Si: the Si(001) surface with 1 C, 2 Si and 2 H added, structure 22f138
functional: PBEsol
energy referenced to the starting point: -0.41 eV

ZrO2: monoclinic ZrO2 with 1 C and 1 Y added, and 1 Zr removed, in charge state −1, structure d6d95b
functional: PBEsol
energy referenced to the starting point: -0.14 eV